DFT results

According to HSE06-D3(BJ)//r²SCAN+rVV10, the etch step (*O)SiF3 + HCl(g) + H2O(g) → *OH + H2O(g) + SiClF3(g) (HCl breaking the last Si-O back bond, with H2O as the proton's relay; once the site has reacted with 1 HF) on α-quartz SiO2(0001) with 9.7 geminal silanols per nm² (1.44 nm² cell) (remark: r2SCAN+rVV10 missed its lab check on barriers) has a ΔE_TS vs. isolated reactants of 0.38 eV and an activation energy of the reverse reaction starting from the adsorbed products of 1.04 eV.